DFT results

Compound, System, Theory, Expectation value of the S² operator with the atoms 1 Å apart, Expectation value of the S² operator with the atoms 1.1 Å apart, Expectation value of the S² operator with the atoms 1.2 Å apart, Expectation value of the S² operator with the atoms 1.3 Å apart, Expectation value of the S² operator with the atoms 1.4 Å apart, Expectation value of the S² operator with the atoms 1.5 Å apart
an isolated pair of neutral Re and Bi atoms, "lowest electronic state found, spin-unrestricted", scalar-relativistic r²SCAN, 0.00, 0.00, 0.00, 0.00, 0.00, 2.02